According to optB88-vdW//rev-vdW-DF2, CH3C(CH)NC/Ni(111) (remark: the same calculation in rev-vdW-DF2 missed its lab check) has a ΔE_f (vs. CH4(g), NH3(g), H2(g)) of 4.73 eV.
According to scalar-relativistic r2SCAN, an isolated Zn⁰–Hf⁰ atom pair (Zn → Hf (at rest), vs. E_lab, classical scattering on the repulsive part of V(r), lowest state found) (remark: not checked against measurements) has a nuclear stopping cross section per target atom at a projectile energy of 137 eV of 231 eV Å², a nuclear stopping cross section per target atom at a projectile energy of 410 eV of 444 eV Å², a nuclear stopping cross section per target atom at a projectile energy of 1366 eV of 852 eV Å² and a nuclear stopping cross section per target atom at a projectile energy of 4099 eV of 1440 eV Å².
According to RPBE ΔSCF on r2SCAN+rVV10 geometries, a surface Ru atom (bonded to 9 Ru, and to N of the adsorbate; 1.2 Å below the adsorbate-free surface's top heavy atom) beside intact adsorbed N2O on Ru(0001) slab with an ordered (2×2) overlayer of O adatoms in threefold hcp positions (¼ monolayer) (areal coverage of 0.99 per square nanometer) (remark: at best metastable, as a reacted form is lower) has a Ru 3d5/2 core-level binding energy relative to E_F (calibrated against one experimental peak) of 279.77 eV and a Ru 3d5/2 CLS relative to the substrate component of -0.23 eV.
According to scalar-relativistic r2SCAN, an isolated pair of neutral Al and Au atoms (lowest electronic state found) has an energy of the HOMO with the atoms 2 Å apart of -5.10 eV.
At the r2SCAN with half a core hole level, an O atom (neighbours Ga at 1.94 Å (which has 4 O), Ga at 1.94 Å (4 O), Zn at 2.11 Å (4 O), In at 2.24 Å (5 O); 3.72 Å from the defect) at an O vacancy (charge +2; the missing O was bonded to 2 In, 1 Ga and 1 Zn; nearest metals Ga at 2.1 Å, In at 2.3 Å, Zn at 2.5 Å, In at 2.7 Å and Ga at 3.6 Å) in amorphous In-Ga-Zn oxide (In:Ga:Zn = 1:3:2) (1 eV broadening, energy scale calibrated to ZnO's measured peak) (remark: not checked against measurements; a learned potential made the glass; includes a lasting rearrangement of the glass) shows an oxygen K-edge photoabsorption cross section at peak 1 of 3 of 1.29 Mb, an oxygen K-edge photoabsorption cross section at peak 2 of 3 of 1.17 Mb and an O K-edge XANES peak cross-section (peak 3 of 3) of 0.52 Mb.
At the HSE06 on r2SCAN geometries level, an O atom (bonded to 3 In and 1 Zn; 3.37 Å from the defect) at an O vacancy holding one H (charge +1; as H on metal; the missing O was bonded to 3 In and 1 Zn; nearest metals In at 2.0 Å, In at 2.2 Å, Zn at 2.3 Å, In at 2.4 Å and Zn at 3.2 Å) in amorphous phase of In-Ga-Zn-O with 4:1:1 cation stoichiometry (remark: such values missed their lab check; a learned potential made the glass; the sign means little, as η is near 1) shows a nuclear quadrupole coupling constant C_Q of ¹⁷O of 1.86 MHz.
At the rev-vdW-DF2 level, Mo((CH3)3CN)2(N(CH3)2) adsorbed on Mo(111) (remark: this method missed its lab check) shows a formation energy ΔE_f with respect to solid molybdenum and gaseous CH4, NH3 and H2 of 3.44 eV.
According to r2SCAN + Boltzmann transport with a constant relaxation time, orthorhombic IrGe (No. 62) (r2SCAN cell and atomic positions, with c > a > b) (remark: this method missed its lab check on Hall coefficients for a constant mean free path; so anisotropic that a polycrystal's value can lie far from the mean) has a normal Hall coefficient at 295 K (low field along a, negative for n-type conduction) of 1.01 ×10⁻¹⁰ m³/C, an ordinary Hall coefficient for B ∥ b and ω_cτ ≪ 1 at 295 K (R_H < 0 for electrons) of 0.133 ×10⁻¹⁰ m³/C, an ordinary Hall resistivity per unit field ρ_H/B at 295 K for weak B along c (negative for electron-like conduction) of 1.56 ×10⁻¹⁰ m³/C and a 295 K ordinary Hall coeff. (low field, avg. over directions, − for electrons, + for holes) of 0.902 ×10⁻¹⁰ m³/C.
At the optB88-vdW//rev-vdW-DF2 level, H atom transfer from adsorbed CH3CHCH2N(CH3)CH3 to the Al-terminated θ-CuAl2(001) surface, leaving CH3N(CH3)CH2CHCH2* (remark: the same calculation in rev-vdW-DF2 missed its lab check) shows an intrinsic activation energy of the surface step, from the adsorbed reactant of 1.50 eV.
At the RPBE + defect scattering theory level, an Y-on-Al antisite in hexagonal Al3Y (No. 194) (remark: not checked against measurements) shows an isotropic average of the dilute-limit defect resistivity per at.% of 44.9 μΩ cm per at.%.
At the HSE level, a N interstitial defect in monoclinic HfO2 (No. 14) (charge +2, spin 1/2, about C1 symmetry, nucleus: Hf with 7 O at 2.06 to 2.27 Å and 1 N at 2.40 Å, 2.4 Å from the atom with the most spin) shows a Voronoi atomic spin population ρ of -0.007 electrons, a p-orbital spin population in the atom's PAW sphere of -0.001 electrons and an atomic d spin population ρ_d (PAW sphere) of -0.006 electrons.
At the PBEsol ΔSCF on r2SCAN+rVV10 geometries level, a Cl atom (bonded to Si, and to Ga of the surface) of intact adsorbed SiHCl3 on bare amorphous InGaZnO4 (coverage 0.86 per nm²) (remark: not checked against measurements; one small patch, and a learned potential made the glass; partly dissociated, with a bond stretched by over 18%; at best metastable, as a reacted form is lower) shows a ΔE_B(Cl 2p3/2) relative to Si-bonded Cl in SiHCl3 gas of -1.45 eV.
At the transition-state theory on optB88-vdW//r2SCAN+rVV10 level, the reaction RuO4 → RuO3* + O* on amorphous-like RuO2 layer on Ru(0001) with 3.8 surface OH per nm² (modelling Ru's native oxide) (1.57 nm² supercell, gas pressure 10 Pa) (remark: r2SCAN+rVV10 missed its lab check on sticking probabilities; a structure isn't fully relaxed; includes a rearrangement of the surface; its electronic state is in doubt; one patch of a glass that a learned potential made; with estimated vibrations) shows a log k (base 10, k in s⁻¹) for the surface reaction from the adsorbed state at 250 °C of 7.7.
At the r2SCAN+rVV10 level, wurtzite GaN with La on 33.3% of the cation sites ((0001) film at +3% biaxial strain, one quasi-random Ga32La16N48 cell) (remark: not checked against measurements) shows an ε_⊥(0) relative to c at fixed strain of 18.84 and a clamped static relative permittivity along the c axis of 20.85.
According to r2SCAN molecular dynamics, the recoil ejection of H from the surface of clean Si(100)-p(2×2) buckled-dimer surface after addition of 5.1 HF per nm² (individual trajectory of hydrogen recoiling perpendicularly outward from the very top of the slab, initial kinetic energy 3.707 eV, 1 H–Si bond to the surface, 0 K, 1.18 nm² cell) has a maximum restoring force on the H atom of 3.01 eV/Å, a height gained by the hydrogen atom at the force maximum of 0.53 Å, an ejection angle from the surface normal as the H clears the surface of 27 degrees, a lateral kinetic energy of the H atom as it clears the surface of 0.04 eV, a total kinetic energy of the slab atoms at the moment the H comes clear of 0.03 eV and a maximum substrate atom displacement at the moment of H escape of 0.08 Å.
According to HSE06-D3(BJ)//r2SCAN+rVV10, the reaction Hf* + 4 F* + 3 C2H6(g) → Hf vacancy + HfF(C2H5)3(g) + 3 HF(g) at a top Hf atom (originally bonded to already come out onto the surface, 6.3 Å from its site, and has 6 F) on fluorinated monoclinic HfO2(-111) surface at a F coverage of 18.3 nm⁻² (on a reconstructed surface, cell area 1.31 nm²) (remark: r2SCAN+rVV10 missed its lab check on which materials etch; the surface has many rebuilt forms, and lower ones may exist; the surface is metastable, as it has a lower form) has an overall reaction energy per atom removed of 9.78 eV.
According to PBEsol on r2SCAN geometries, an Au-on-N substitution in cubic HfN (No. 225) (remark: not checked against measurements) has an E_sol(Au) vs. bulk Au and N2 of 7.94 eV.
According to PBEsol ΔSCF on r2SCAN+rVV10 geometries, an O atom (bonded to O, and to Ti of the surface; one of 2 alike) of intact adsorbed O2 on fully oxygen-covered TiN(111), with the O adatoms extending the N sublattice and a third of them carrying H (areal coverage of 1.08 per square nanometer) (remark: its lab check passed, but had no case like this; an idealized termination; at best metastable, as a reacted form is lower; a bond of the surface opens) has an O 1s core-level binding energy relative to E_F (calibrated against one experimental peak) of 531.47 eV.
At the transition-state theory on r2SCAN+rVV10 level, the reaction AlMe3 → AlMe2* + Me* (AlMe3 = trimethylaluminium) at a full inhibitor layer of acetic acid (bound by AcOH → C2H3O2* + ½ H2; 6.7 per nm²) on bare Cu(111) (1.48 nm² cell, gas at 10 Pa) (remark: not checked against measurements; from a constrained structure, not a true saddle; the inhibitors move aside, over an unknown barrier; with estimated vibrations) shows a k_B T² d ln k/dT for the reaction from the adsorbed state at 250 °C of 0.19 eV, a log10 of the prefactor of the reaction from the adsorbed state in s⁻¹ at 250 °C of 11.6, a log k (base 10, k in s⁻¹) for the surface reaction from the adsorbed state at 250 °C of 9.8, a log10 of the backward rate constant (s⁻¹) at 250 °C of -2.6 and a log10 γ (γ = reaction probability per collision) at 250 °C of -3.6.
According to LAK on r2SCAN geometries, an O atom (bonded to 2 In, 1 Ga and 1 Zn; 2.79 Å from the defect) at an O vacancy holding two H (charge +2; as one H on metal and a hydroxyl; the missing O was bonded to 4 In; nearest metals In at 2.1 Å, In at 2.3 Å, In at 2.6 Å, In at 2.6 Å and In at 3.3 Å) in amorphous phase of In-Ga-Zn-O with 4:2:3 cation stoichiometry (remark: such values missed their lab check; a learned potential made the glass; the sign means little, as η is near 1) has a nuclear quadrupole coupling constant C_Q of ¹⁷O of -2.66 MHz.
According to r2SCAN+rVV10, the reaction Al-O + H2O → Al-OH + H-O of one molecule with one Al-O bond in Zr2Al2O7 in the amorphous state (at a representative 2.08 Å Al–O bond, attacked Al coordinated by 5 O, leaving O by 2 Al and 2 Zr at 91°, 94° and 109° to the bond) (remark: this method missed its lab check on reaction energies; a learned potential made the glass; other bonds change too; the search is unsure in glasses with a metal) has a change in Gibbs free energy on reaction at 1 bar per gaseous species and 25 °C of 1.20 eV, a change in Gibbs free energy on reaction at 1 bar per gaseous species and 400 °C of 1.85 eV and a change in Gibbs free energy on reaction at 1 bar per gaseous species and 900 °C of 2.69 eV.
According to GGA-PBEsol, the Σ5 (430)/(100)[001] asymmetric tilt grain boundary in CsCl-type RhAl (remark: not checked against measurements) has a separation work of 3.38 J/m2.
According to PBE0-D3(BJ)//ωB97X-D3(BJ), the gas-phase dissociative ionization e⁻ + SnH2(SiH3) → SnH(SiH3) + H⁺ + 2 e⁻ (remark: not checked against measurements) has a minimum energy thermochemically required for the reaction at 0 K of 15.76 eV.
According to a collision-limit estimate on PBE0-D3(BJ) with Lindemann falloff, the gas-phase reaction Co(CH2CHCH2)(CO)3 → Co(CH2CHCH2)(CO)2 + CO (remark: not checked against measurements) has a common logarithm of an upper bound to k in s⁻¹ at 300 °C, N2 bath gas at 100 Pa of 5.8.
At the ωB97M-V//ωB97X-D3(BJ) level, the RuBr⁺ + Br + 2e⁻ channel in electron ionization of gaseous RuBr2 (remark: not checked against measurements) shows a minimum energy thermochemically required for the reaction at 0 K of 11.33 eV.
According to r2SCAN+rVV10, Ir_6 on clean TaC(100) (adsorbed without reacting with the surface) (remark: this method missed its lab check) has an energy of the heaped or upright form less the flat-lying form of -0.27 eV.
According to transition-state theory on r2SCAN+rVV10, tetrakis(ethylmethylamido)hafnium adsorbed on a full inhibitor layer of aniline (bound by aniline → C6H6N* + ½ H2; 2.0 per nm²), less one molecule per cell, on clean W(110) (1.48 nm² of surface per supercell) (remark: not checked against measurements; with estimated vibrations) has an activation energy for molecular desorption from the Arrhenius equation at 250 °C of 2.19 eV, a log₁₀ of the Arrhenius prefactor for desorption of the intact molecule, in s⁻¹, at 250 °C of 24.1, a log10 of the rate constant for non-dissociative desorption in s⁻¹ at 150 °C of -1.9, a log10 of the rate constant for non-dissociative desorption in s⁻¹ at 250 °C of 3.1 and a log10 of the rate constant for non-dissociative desorption in s⁻¹ at 350 °C of 6.4.
According to transition-state theory on ωB97M-V//r2SCAN+rVV10, MoF6 adsorbed on amorphous WO3 with 4.1 OH per nm² (a model of tungsten's native oxide) (1.46 nm² cell) (remark: not checked against measurements; one patch of a glass that a learned potential made) has an activation energy for molecular desorption from the Arrhenius equation at 250 °C of 0.39 eV, a log10 of the rate constant for non-dissociative desorption in s⁻¹ at 150 °C of 10.6, a log10 of the rate constant for non-dissociative desorption in s⁻¹ at 250 °C of 11.5, a log10 of the rate constant for non-dissociative desorption in s⁻¹ at 350 °C of 12.1 and a log10 of the rate constant for non-dissociative desorption in s⁻¹ at 450 °C of 12.5.
According to CCSD(T)//ωB97X-D3(BJ), the gas-phase dissociative electron attachment e⁻ + AlCp → Al + Cp⁻ (remark: not checked against measurements) has a minimum energy thermochemically required for the reaction at 0 K of 2.20 eV.
According to HSE, Se-substitutional O in freestanding ML GaSe (remark: such sites, shapes and spins missed their lab check) has a total magnetic moment (spin only) in charge state -2 of 0.0 μ_B, a d_min(O–Ga) in charge state -2 of 1.79 Å and a Bader charge of the O atom in charge state -2 of -1.28 e.
According to r2SCAN+rVV10, one Ne atom in amorphous SiBCN (hydrogen content 8 at.%, cell composition Si28B24N54C8H10) (energetically preferred site in one glass model, centered 2.4 Å from the nearest atom of the unperturbed network, closest approach Ne–H at 2.42 Å) (remark: not checked against measurements; the glass is a bond-switching model) has an E(host + dissolved gas) − E(host) − E(free gas) of -0.16 eV and a ZPE correction to E_sol of 0.01 eV.
At the r²SCAN level, a defect pair of a H interstitial defect and a P-on-Si substitution in 4H-SiC (4H polytype, charge 0, Cs symmetry, local vibrational mode: the 4th highest of 5, mostly of atoms other than the defect's H and P, in a phonon gap) (remark: its lab check passed, but had no case like this) shows a change in harmonic vibrational frequency when carbon-13 replaces one carbon-12 atom 1.84 Å from the defect's phosphorus of -15.6 cm^-1.